crystal, case, functional, remark, result
hydroxyl-covered anatase TiO2(001) with a terminal OH density of 4.7 × 10¹⁴ cm⁻², "O atom (bonded to C, and to Ti of the surface) of intact adsorbed MeCHO, adsorbed at an areal density of 0.78/nm²", PBEsol ΔSCF on r2SCAN+rVV10 geometries, "not checked against measurements; the real surface's full reconstruction is left out; at best metastable, as a reacted form is lower; less sure, as electrons probably drifted into a level that the hole pulls down", core-level O 1s binding-energy shift (relative to O bonded to C in gaseous MeCHO) -0.22 eV
amorphous In-Ga-Zn oxide (In:Ga:Zn = 1:3:2), "O atom (of a hydroxyl; neighbours Zn at 2.04 Å (which has 4 O), Ga at 2.13 Å (6 O), In at 2.47 Å (5 O); H at 0.971 Å; 0.97 Å from the defect) at interstitial H (charge -1; as a hydroxyl; nearest metals Zn at 2.4 Å, Ga at 2.4 Å, In at 2.7 Å, Zn at 2.8 Å and Zn at 2.8 Å)", HSE06 ΔSCF on r2SCAN geometries, "a learned potential made the glass; metals trap two of the electrons, and in HSE06 such forms are almost never as stable as charge +1; without the cell's charged background, about 0.2 eV higher per unit of positive charge", core-level O 1s binding-energy shift (relative to its element's mean in the defect-free film) 1.10 eV
monoclinic HfO2(010) film contacted on both sides by Mo(110), "O atom (bonded to 1 Al at 1.93 Å, 2 Hf at 2.10 to 2.16 Å and 1 Mo at 2.33 Å; bonded to the added Al; 1.6 Å into the monoclinic HfO2(010) from the electrode's outer plane) at Al on Mo's site (in the electrode's outer plane) in a stack", r2SCAN ΔSCF, atoms' shifts narrowly missed their lab check; one small model of the interface, core-level O 1s binding-energy shift (relative to the same atom without the defect) 0.22 eV
non-crystalline In–Ga–Zn oxide with [In]:[Ga]:[Zn] = 1:1:4, "O atom (neighbours Ga at 1.87 Å (which has 4 O), Ga at 1.91 Å (5 O), Zn at 2.02 Å (4 O)), no defects, quench #6", r2SCAN ΔSCF, not checked against measurements; a learned potential made the glass, core-level O 1s binding-energy shift (relative to its element's mean in the defect-free film) 0.39 eV
non-crystalline In–Ga–Zn oxide with [In]:[Ga]:[Zn] = 1:2:1, "O atom (neighbours Ga at 1.75 Å (which has 3 O), Zn at 1.98 Å (4 O), In at 2.25 Å (6 O); 3.41 Å from the defect) at an O vacancy (charge +2; the missing O was bonded to 2 In and 1 Ga; nearest metals Ga at 2.4 Å, In at 2.4 Å, In at 2.4 Å, Zn at 3.0 Å and In at 3.6 Å)", LAK ΔSCF on r2SCAN geometries, "not checked against measurements; a learned potential made the glass; without the cell's charged background, about 0.2 eV higher per unit of positive charge", core-level O 1s binding-energy shift (relative to its element's mean in the defect-free film) 0.50 eV
hydroxylated w-ZnO(0001) with a bridging OH coverage of 5.6 nm⁻², "O atom (in C2H3O2; bonded to C, and to Zn of the surface; one of 2 alike) of the adsorbed product of the step OH* + AcOH → OAc* + H2O, adsorbed at an areal density of 0.92/nm²", PBEsol ΔSCF on r2SCAN+rVV10 geometries, not checked against measurements; the slab has an unscreened polarization field; the product may have lower forms, core-level O 1s binding-energy shift (relative to O bonded to C in gaseous AcOH) -3.13 eV
SiO2/Si0.25Ge0.75(001) stack (unstrained substrate), O atom (bonded to 2 Si at 1.62 to 1.67 Å with an angle of 119°; 3.1 Å from the defect's centre; 0.4 Å into the amorphous SiO2 from the interface) at a Ge dangling bond (backed by two Si and one Ge) (charge 0; spin moment 1 μB; 1.4 Å into the Si0.25Ge0.75 from the interface) in a stack, HSE06 ΔSCF, atoms' shifts narrowly missed their lab check; one small model of the interface; the alloy is an ordered stand-in; the mean of any spin-split line, core-level O 1s binding-energy shift (relative to the same atom without the defect) -0.04 eV
SiO2 film on the Si(110) substrate, added O atom (bonded to 1 H at 0.97 Å and 1 Si at 1.60 Å with an angle of 120°; 4.8 Å into the amorphous SiO2 from the interface) at a Si dangling bond (backed by three O) with added OH (charge 0; 4.5 Å into the amorphous SiO2 from the interface) in a stack, r2SCAN ΔSCF on HSE06 geometries, atoms' shifts narrowly missed their lab check; one small model of the interface, core-level O 1s binding-energy shift (relative to the mean line inside the amorphous SiO2 without the defect) -0.38 eV